Simulation summary

PBE run on CsNaPt [Pnma, #62] finished: formation energy from the elements = -0.02 eV/atom
r2SCAN+rVV10 run on PbEuSe2 [R-3m, #166] finished: formation energy from the elements = -1.49 eV/atom
r2SCAN run on CaCeF6 [Fm-3m] finished: formation energy from the elements = -4.03 eV/atom
r2SCAN run on LaMn4As12 [Im-3, #204], spin polarisation off finished: formation energy from the elements = -0.20 eV/atom